Task: estimate the PBEsol result for K3In2GaO6 (space group C2/m).
Answer: lowest optical phonon frequency at Γ (imaginary shown as negative) 110.8 cm-1

Q: What does DD-PBE0 give for La4N2S3 (space group C2/c) (+3% uniaxial strain along [010])?
A: The calculated smallest valence-to-conduction band gap at the same k-point is 2.798 eV.

Task: estimate the MACE-MPA-0 (machine-learned potential) result for Au6LiAg (space group Cmmm).
Answer: lowest optical phonon frequency at Γ (imaginary shown as negative) 45.65 cm-1

Q: What does PET-MAD-S 1.6 (machine-learned potential) give for GaAl5N4P2 (space group P3m1)?
A: The formation energy from the elements is -1.0 eV atom⁻¹.

Q: What does PBEsol give for K2NiBr5 (space group I4mm)?
A: The bulk modulus is 15 GPa.

Q: What does HSE03 give for Y2AgGe (space group Amm2)?
A: The DOS within ~0.2 eV of E_F is 0.533 states/eV per atom and the average Fermi velocity is 3.180 10⁵ m/s.

Q: What does HISS give for CaTi2Ir2 (space group I4/mmm) (remark: without LO-TO splitting)?
A: The maximum zone-center phonon frequency (no LO-TO splitting) is 311 cm-1.

Task: estimate the AM05 result for Nb2CuCS2 (space group P3m1).
Answer: calculated energy gap 0.0 eV

Q: What does r2SCAN give for KCuCl2 (space group I-42d) (-1.5% biaxial strain in the (001) plane)?
A: The perpendicular strain ε_⊥ along the (001) normal is 2.667 %.

Task: estimate the DSH result for Zn5STe4 (space group Imm2).
Answer: calculated smallest valence-to-conduction band gap at the same k-point 2.286 eV

Q: What does GW (G₀W₀@r2SCAN) give for ilmenite-type LiAsO3?
A: The calculated smallest valence-to-conduction band gap at the same k-point is 6.934 eV.

Q: What does LAK give for HfV3P2 (space group I4mm) (remark: doubtful: it includes the strain energy of another functional's geometry)?
A: The formation energy from the elements is -0.9 eV atom⁻¹.

Q: What does r2SCAN give for Ge5SSe3Te (space group R3m) (-1% biaxial strain in the (0001) plane)?
A: The lowest optical phonon frequency at Γ (imaginary shown as negative) is 34.09 cm-1.

Q: What does MS-PBEl give for WN (space group Cm)?
A: The DOS within ~0.2 eV of E_F is 0.122 states/eV per atom.

Task: estimate the HSE06 result for KTlZn2F6 (space group Fm-3m).
Answer: calculated energy gap 5.7 eV

Task: estimate the HSE06 result for TiCuZnSn (space group Pmmm).
Answer: calculated energy gap 0.0 eV

Task: estimate the HSE06 result for Hf2N2Te (space group Immm).
Answer: calculated smallest valence-to-conduction band gap at the same k-point 1.566 eV

Task: estimate the LDA result for SrCaCl4 (space group P4/mmm) (1 + 1 superlattice) (remark: doubtful).
Answer: hole effective mass m_h* harmonically averaged over directions 0.932 mₑ

Task: estimate the PBEsol result for SrNiCuSi (space group R3m) (on the lattice of SrNiCuGa).
Answer: DOS within ~0.2 eV of E_F 0.522 states/eV per atom, average Fermi velocity 5.008 10⁵ m/s, direction-averaged ω_p 4.815 eV, ħω_p,ab 5.764 eV, directionally averaged resistivity–mean free path product 13.52 10⁻¹⁶ Ω m² and in-plane ρλ product 9.707 10⁻¹⁶ Ω m²

Q: What does PBEsol give for FeRh4Ge3 (space group P4/mmm) (on the lattice of FeCo4Ge3)?
A: The lowest optical phonon frequency at Γ (imaginary shown as negative) is 89.11 cm-1.

Q: What does PET-OMat-S (machine-learned potential) give for LaNi5Al2 (space group I4/mmm)?
A: The average volume per atom is 14 A^3/atom.

Q: What does PBEsol give for Pb3Ge2HgTe6 (space group C2/m)?
A: The average volume per atom is 30 A^3/atom.

Q: What does GFN1-xTB (tight binding) give for InGa4AlNP5 (space group Cm)?
A: The average volume per atom is 21 A^3/atom.

Q: What does HSE06 give for CaNi2Cd (space group R-3m)?
A: The lowest optical phonon frequency at Γ (imaginary shown as negative) is 83.89 cm-1.